{"compound": "Sn4Ge2SeTe5", "space_group": "No. 156", "system": "(0001) plane strained biaxially by +3%, remaining dimensions unchanged", "method": "PBE", "remark": "doubtful", "average electron effective mass [m₀]": 0.31}
{"compound": "orthorhombic SiSe2", "space_group": "Ibam", "system": "+1.5% biaxial strain in the (001) plane", "method": "PBEsol+D3", "remark": "doubtful: it relaxed to a cell whose proportions differ from the given one's by over 8%", "average electron effective mass [m₀]": 0.51}
{"compound": "Sn2In2O7", "space_group": "No. 227", "method": "GLLB-SC", "average electron effective mass [m₀]": 0.23}
{"compound": "Al5GaN6", "space_group": "No. 146", "method": "PBEsol", "average electron effective mass [m₀]": 0.28}
{"compound": "ZrHfO4", "space_group": "No. 7", "method": "r²SCAN", "average electron effective mass [m₀]": 1.53}
{"compound": "AlInScN3", "space_group": "No. 164", "method": "PBE", "average electron effective mass [m₀]": 0.40}
{"compound": "Sb4Se5S", "system": "free-standing 2D crystal, uniaxially strained in-plane by +1.6%, normal to a shortest lattice vector, remaining dimensions unchanged", "method": "PBEsol", "average electron effective mass [m₀]": 0.25}
{"compound": "WZ GaAs", "system": "-2.25% strain along the [11-20] axis, no transverse cell relaxation", "method": "LDA", "average electron effective mass [m₀]": 0.04, "measured": "unstrained GaAs (phase not stated): electron mass 0.067 m_e (isotropic)"}